Simulation summary

1. Cu₂AsS₃ (space group Cmc2₁): r²SCAN resistivity times mean free path along worst axis 39.3 ×10⁻¹⁶ Ω m²
2. PtIn₂ (space group C2/m): r²SCAN resistivity times mean free path along worst axis 20.6 ×10⁻¹⁶ Ω m²
3. Pt₂CuSi₄ (space group R3̄m): r²SCAN resistivity times mean free path along worst axis 20.5 ×10⁻¹⁶ Ω m²
4. BaIrAuSb2 (space group P4/nmm): r²SCAN+rVV10 resistivity times mean free path along worst axis 29.7 ×10⁻¹⁶ Ω m²
5. Mn₂Au₈Al (space group C2/m): r²SCAN resistivity times mean free path along worst axis 27.4 ×10⁻¹⁶ Ω m²
6. ErAu (space group Cmcm): r²SCAN resistivity times mean free path along worst axis 17.2 ×10⁻¹⁶ Ω m²
7. NaCdIn2 (space group Cmcm): r²SCAN resistivity times mean free path along worst axis 29.0 ×10⁻¹⁶ Ω m²
8. Cu2AsO4 (space group I41/amd): r²SCAN+U resistivity times mean free path along worst axis 486 ×10⁻¹⁶ Ω m², spin polarisation of current -100 %